First-principles data

- SnAl (Pm-3m, cubic): SevenNet-0 (machine-learned potential) formation energy per atom 0.15 eV/atom
- TaWSe4 (P-6m2): PBE (remark: doubtful: it includes the strain energy of another functional's geometry) formation energy per atom -0.65 eV/atom
- VAlAg4O6 (F222, orthorhombic): PBE formation energy per atom -1.17 eV/atom
- AlWTa (P-6m2, hexagonal): r2SCAN formation energy per atom 0.19 eV/atom
- TiHfSnBaO6 (F-43m, cubic): PBEsol formation energy per atom -2.89 eV/atom
- ZrBaP2O8 (P-3m1, trigonal): PBEsol formation energy per atom -2.93 eV/atom
- IrRu2NbO8 (Cmm2, orthorhombic): revTPSS (remark: doubtful: it includes the strain energy of another functional's geometry) formation energy per atom -1.23 eV/atom
- 8H-zinc monosulfide (P63mc, hexagonal), relaxed from P63mc polymorph 1: PBEsol formation energy per atom -0.81 eV/atom [measured: ZnS (β, F-43m): formation enthalpy -203 kJ/mol]
- ScBN2 (P-6m2, hexagonal): vdW-DF formation energy per atom -0.18 eV/atom
- 6R-calcium digermanide (R-3m, rhombohedral): LDA formation energy per atom -0.53 eV/atom
- TaTiO4 (P-4m2, tetragonal): PBE (remark: doubtful: it includes the strain energy of another functional's geometry) formation energy per atom -2.70 eV/atom
- Zn3CdMg2O6 (P3m1, trigonal): optB88-vdW (remark: doubtful: it includes the strain energy of another functional's geometry) formation energy per atom -2.07 eV/atom